One H2 molecule in Si32C16O48H32 supercell representing OSG (SiCOH) with one CH2 bridge per three oxygen bridges was studied in r²SCAN on r²SCAN+rVV10 geometries (remark: not checked against measurements; the glass is a bond-switching model; in some cells the top is approximate, as no saddle converged), where its activation energy for permeation, from the gas phase to the top of the easiest path through the glass (median of 5 cells) equals 0.33 eV and its 5-cell median of the bottleneck energy on the easiest diffusion path through the glass, relative to the most stable site equals 0.37 eV.
One He atom in glassy TiO2 (at the migration bottleneck of one glass model, inside a ring with 5 Ti and 5 O members, centred 1.73 Å from the nearest atom before gas insertion, tightest contact 2.04 Å from guest He to host O) was studied in r²SCAN on r²SCAN+rVV10 geometries (remark: not checked against measurements; a learned potential made the glass), where its gas permeation barrier, taken as the maximum insertion energy along the easiest path through the glass with respect to the free gas equals 1.31 eV and its activation energy for diffusion, from the most stable site to the top of the easiest path through the glass equals 1.13 eV.
Within r²SCAN+rVV10, one HCl molecule in amorphous SiOCN network in which 11% of the atoms are hydrogen (simulation cell Si40O40N18C10H14) (remark: not checked against measurements; the glass is a bond-switching model; for the intact gas, which may also react with the glass) is found to have an activation energy for permeation, from the gas phase to the top of the easiest path through the glass (median of 5 cells) of 1.06 eV, a ZPE-corrected permeation barrier (highest point on the lowest-barrier path through the glass, relative to the free gas, median of 5 cells) of 1.14 eV, a 5-cell median of the bottleneck energy on the easiest diffusion path through the glass, relative to the most stable site of 1.62 eV and a ZPE-corrected E_a for diffusion (energy maximum on the lowest-barrier route through the amorphous solid, relative to the deepest site, median of 5 cells) of 1.65 eV.
One Kr atom in glassy SiO2 was studied in r²SCAN on r²SCAN+rVV10 geometries (remark: not checked against measurements; a learned potential made the glass), where its activation energy for permeation, from the gas phase to the top of the easiest path through the glass (median of 5 cells) equals 1.90 eV and its 5-cell median of the bottleneck energy on the easiest diffusion path through the glass, relative to the most stable site equals 1.91 eV.
Within PBE0-D3(BJ) on r²SCAN+rVV10 geometries, one CH4 molecule in organosilicate glass (SiCOH) with one methyl group to each Si (modelled as Si22C22O33H66) (at one cell's bottleneck, centred 1.79 Å from the nearest atom of the undisturbed glass, closest contact H to O 2.25 Å) (remark: not checked against measurements; the glass is a bond-switching model; one of the path's saddles is unconfirmed, so the barrier may be too low; a lower path may be missing) is found to have a gas permeation barrier, taken as the maximum insertion energy along the easiest path through the glass with respect to the free gas of 0.32 eV and an activation energy for diffusion, from the most stable site to the top of the easiest path through the glass of 0.62 eV.
Within r²SCAN+rVV10, one He atom in glassy HfO2 (bottleneck of one cell, ring atoms: 4 Hf and 4 O, center to nearest atom of unperturbed glass: 1.2 Å, shortest contact: 2.06 Å for He–Hf) (remark: not checked against measurements; a learned potential made the glass; bonds of the glass change) is found to have a gas permeation barrier, taken as the maximum insertion energy along the easiest path through the glass with respect to the free gas of 1.97 eV, an activation energy for diffusion, from the most stable site to the top of the easiest path through the glass of 1.78 eV and a zero-point vibrational energy correction to the permeation barrier height of 0.08 eV.
One H2 molecule in glassy Ga2O3 (at the migration bottleneck of one glass model, inside a ring with 4 Ga and 4 O members, centred 1.56 Å from the nearest atom before gas insertion, tightest contact 1.94 Å from guest H to host O) was studied in r²SCAN+rVV10 (remark: not checked against measurements; a learned potential made the glass; for the intact gas, which may also react with the glass), where its gas permeation barrier, taken as the maximum insertion energy along the easiest path through the glass with respect to the free gas equals 1.84 eV, its activation energy for diffusion, from the most stable site to the top of the easiest path through the glass equals 1.80 eV and its zero-point vibrational energy correction to the permeation barrier height equals 0.18 eV.
Within r²SCAN on r²SCAN+rVV10 geometries, one CO2 molecule in amorphous SiBCN network in which 8% of the atoms are hydrogen (simulation cell Si28B24N54C8H10) (remark: not checked against measurements; the glass is a bond-switching model; for the intact gas, which may also react with the glass; may be too low, as a cell with no path isn't counted; in some cells the gas reacts beyond the saddle) is found to have an activation energy for permeation, from the gas phase to the top of the easiest path through the glass (median of 3 cells) of 1.10 eV and a 3-cell median of the bottleneck energy on the easiest diffusion path through the glass, relative to the most stable site of 1.30 eV.
One N2 molecule in a-SiO2 with OH:Si = 1:6 (Si36O75H6 cell) (bottleneck geometry for a single cell: centre to nearest atom of the empty glass 2.33 Å, shortest guest–glass separation N···O 2.66 Å) was studied in r²SCAN+rVV10 (remark: not checked against measurements; the glass is a bond-switching model), where its gas permeation barrier, taken as the maximum insertion energy along the easiest path through the glass with respect to the free gas equals 0.30 eV, its activation energy for diffusion, from the most stable site to the top of the easiest path through the glass equals 0.63 eV and its zero-point vibrational energy correction to the permeation barrier height equals 0.04 eV.
Within r²SCAN on r²SCAN+rVV10 geometries, one Ne atom in methylated silica glass (SiCOH) with three Si atoms per methyl group (simulation cell Si30C10O55H30) (in one cell's bottleneck window, ringed by 9 silicon and 9 oxygen atoms, centered 2.15 Å from the nearest atom of the unperturbed matrix, closest approach 2.27 Å between neon and hydrogen) (remark: not checked against measurements; the glass is a bond-switching model) is found to have a gas permeation barrier, taken as the maximum insertion energy along the easiest path through the glass with respect to the free gas of 0.13 eV and an activation energy for diffusion, from the most stable site to the top of the easiest path through the glass of 0.18 eV.
One H2 molecule in amorphous Al3O3N was studied in r²SCAN on r²SCAN+rVV10 geometries (remark: not checked against measurements; a learned potential made the glass; for the intact gas, which may also react with the glass), where its activation energy for permeation, from the gas phase to the top of the easiest path through the glass (median of 5 cells) equals 2.32 eV and its 5-cell median of the bottleneck energy on the easiest diffusion path through the glass, relative to the most stable site equals 1.88 eV.
One He atom in Si28B6P4O75 model of BPSG with three B and two P for every 14 Si (bottleneck in one cell, ring of 7 Si + 1 B + 3 P + 11 O, center 2.42 Å from the closest atom of the pristine glass, closest contact d(He–O) = 2.48 Å) was studied in r²SCAN on r²SCAN+rVV10 geometries (remark: not checked against measurements; the glass is a bond-switching model), where its gas permeation barrier, taken as the maximum insertion energy along the easiest path through the glass with respect to the free gas equals 0.16 eV and its activation energy for diffusion, from the most stable site to the top of the easiest path through the glass equals 0.17 eV.